Computed values

Crystal	Space group	Case	Functional	Remark	Result
MoRh7	Fm-3m	neutral C interstitial, 32-atom cell, Rh-rich	vdW-DF-cx	doubtful: it includes the strain energy of another functional's geometry	defect formation enthalpy ΔHf 1.00 eV
V-Pd-Au compound VPd3Au12	P4/mmm	Cu dopant on a Pd site (Cu(Pd)) (site 2 of 2), substituted fraction x = 1/6	DFT-PBEsol	-	substitutional energy 0.30 eV
ZnGa8Al2	Cmmm	Hg substituting for Al, 1 in 6	MACE-MPA-0 (machine-learned potential)	doubtful	substitutional energy 0.23 eV
Hf-Ga-Al compound HfGaAl	P4/nmm	(100) slab, 3.8 Å thick	DFT-HSE06	doubtful: it includes the strain energy of another functional's geometry	surface energy σ 1.71 J/m2
In7Al28As12S2Sb21	P1	dopants far apart	rev-vdW-DF2	doubtful: it includes the strain energy of another functional's geometry	energy of the pair relative to the two isolated defects 0.188 eV
Hf-Zn compound Hf6Zn7	R-3m	(10-11) slab, 8.8 Å thick	SevenNet-0 (machine-learned potential)	-	surface energy σ 1.59 J/m2
Y6Al2C (yttrium aluminum carbide)	Fm-3m	-	DFT-r2SCAN	-	N(E) within ~0.2 eV of EF 0.671 states/eV per atom
Cs2BaSn2Te4 (cesium barium tin telluride)	C2/m	neutral H at an interstitial site (H(i)), 27-atom simulation cell	DFT-r2SCAN	-	displacement d_max of the most displaced host atom 0.825 Å